crystal, space group, system, functional, remark, formation energy per atom [eV/atom]
tetragonal BaMgSbH, #129, -, LDA, doubtful: it includes the strain energy of another functional's geometry, -0.78
orthorhombic Cr4CoNiB4, #47, periodic 1/1 multilayer, RPA@r2SCAN, -, -0.34